L12 ScAl3 (Pm-3m), (111) surface, 7.1 Å film | LDA | work function Φ: 4.4 eV
CuSnO2 (P4mm, no. 99), gold-for-copper substitution, site fraction 1/8 | PBE+D3(BJ) | cell parameter a: 3.888 Å | average distance from the dopant site to its 4 nearest neighbors: 2.066 Å | relative change in volume per atom: 2.571 %
AlB2P2As (Cm, no. 8), at a (10-10) biaxial strain of +3%, indices referred to the ordered structure's axes | PBE+D3 | density of electronic states g(E) within roughly 0.4 eV on either side of the Fermi level: 0.271 states/eV per atom
ordered TaAs0.75P0.25 (C2, no. 5) | PBE | Hill-averaged shear modulus GH: 105.0 GPa | E_Hill: 264.3 GPa | max. Γ phonon freq. (computed cell): 355.0 cm^-1 | ΔH_mix relative to TaAs (I41md) and TaP (I41md): 11.57 meV/atom | Poisson's ratio (Voigt–Reuss–Hill average): 0.259 | vL (polycrystal): 5.218 km s⁻¹
Ga2S3 (R-3c, no. 167), (11-20) facet, slab thickness = 12.4 Å | HSE06@PBE | electron affinity: 5.0 eV
antifluorite Li2Se, iodine-for-selenium substitution, site fraction 1/16 | LDA | theoretical widest band gap in the vicinity of the Fermi level: 2.595 eV | theoretical ε(lowest unoccupied) − ε(highest occupied): 0.000 eV
fcc Sn, (311) facet, slab thickness = 8.6 Å | PBEsol (remark: doubtful: the cells may differ in a second way, such as a distortion that only some of them made, so their differences needn't come from the stated change) | work function Φ: 4.0 eV; vs experiment: Sn (I41/amd): work function 4.39 eV (mean of literature values)
Ge2SiN4 (P2_1/m, no. 11) | PET-MAD-S 1.6 (machine-learned potential) | mean atomic volume: 12 A^3/atom
ordered AlAs0.5Sb0.5 (R3m, no. 160) | PBEsol+D3(BJ) (remark: doubtful: it includes the strain energy of another functional's geometry) | formation energy per atom: -0.2 eV/atom
ordered Mg0.5Cd0.5Ga2O4 (F-43m, no. 216), neutral oxygen vacancy (next to 1 Cd and 3 Ga), cell size N_atoms = 28 | PBEsol | average nearest-neighbor outward relaxation at the defect site: -0.130 Å | largest atomic shift in the host crystal: 0.595 Å
LuOBiS2 (P4/nmm, no. 129), 2D sheet, 2-layer | r²SCAN+D3(BJ) | energy of cleavage: 0.6 J/m2
PbSi5C6 (P31m, no. 157), (10-10) facet, slab thickness = 14.4 Å | HSE06@PBE | theoretical minimum direct band gap: 2.782 eV
SnGe2Si5 (Cm) | PBEsol | ΔH_mix relative to Sn3Si5 (Cm) and Ge3Si5 (Cm): 15.97 meV/atom
Mg3Cu2As2Te (P4/mmm, no. 123) | PBEsol | density of electronic states g(E) within roughly 0.4 eV on either side of the Fermi level: 0.323 states/eV per atom
ordered Sn0.5Si0.5O2 (C222_1, no. 20), (110) facet, slab thickness = 10.2 Å | PBEsol | ionization potential: 8.4 eV
AlYO3 (P3m1), (11-20) surface, 6.6 Å film | HSE06@PBE | theoretical bandgap energy: 5.2 eV